formula & case & functional & remark & charge state at the electrode's Fermi level [e] & number of Bader electrons that the electrode gains from the defect & Bader charge of the N atom [e] \\
\hline
N_O substitution in the TiN(001)/amorphous HfO2/TiN(001) sandwich containing 5.2 extra O per nm² & in the a-HfO2 dielectric, 4.7 Å from the terminating plane of the electrode at interface 1, first shell of 3 Hf, density per area 8.6×10¹³ cm⁻² & LAK & one site in one model & -1 & -0.32 & -1.79 \\